HSE06 gives the point defect Al_{As} in BaSbAs (No. 156) (1 in 9) (remark: doubtful: it includes the strain energy of another functional's geometry) a substitution energy of 0.39 eV.

PET-OMat-S (machine-learned potential) gives PtCo2 (001) (No. 141) (16.4 Å film) a surface energy of 1.96 J/m².

LDA gives the (11-20) surface of Ti4CP2N (P-3m1) (4.7 Å film) (remark: doubtful: it includes the strain energy of another functional's geometry) a surface energy of 2.68 J/m².

PBEsol gives Zn4Au5Ge (110) (No. 123) (9.1 Å film) a work function of 4.84 eV.